DFT results

At the HSE06, with a core hole and no reference level, Fe2O(CO2)F4 (P21/c) (element: O) shows a mean E_B(O 1s) from core-hole HSE06 of 528.92 eV.